Computed values

Task: estimate the r²SCAN on HSE06 geometries result for S on C's site next to a vacancy of Si in 4H-SiC [P63mc] (4H polytype, charge 0, spin 1, on the hexagonal site of C and the hexagonal site of Si, about Cs symmetry, nucleus: Si with 4 C at 1.82 to 1.92 Å, 3.69 Å from the atom with the most spin, mean of 2 alike) (remark: the isotropic part lacks core polarization).
Answer: isotropic ²⁹Si hyperfine coupling a 9.83 MHz and axial ²⁹Si hyperfine coupling b (A∥ = a + 2b) -0.46 MHz

Task: estimate the r²SCAN on HSE06 geometries result for a Be_Si center in diamond cubic Si (charge -1, spin 1/2, about Cs symmetry, nucleus: Si with 1 Be at 2.33 Å and 3 Si at 2.35 to 2.36 Å, with the most spin) (remark: probably depends on the cell's size; the isotropic part lacks core polarization).
Answer: isotropic ²⁹Si hyperfine coupling a -84.1 MHz and axial ²⁹Si hyperfine coupling b (A∥ = a + 2b) -21.0 MHz